| compound | symmetry | theory | DOS near E_F (about ±0.4 eV) [states/eV per atom] | E_mix (ref. Ag4AlGa and Pt4AlGa, both Pmc21) [meV per atom] |
|---|---|---|---|---|
| ordered AgPtAl0.5Ga0.5 | Pm, no. 6 | DFT-PBEsol | 0.253 | -67.26 |